[r²SCAN+rVV10//rev-vdW-DF2] the reaction cyclo[C(C(C)(CH2))CCHC(CH2)CHCH]* + O* → cyclo[C(C(C)(CH2))CCC(CH2)CHCH]* + OH* on Ru(10-15) (remark: not checked against measurements): reaction energy at infinite separation of the adsorbed species = 0.18 eV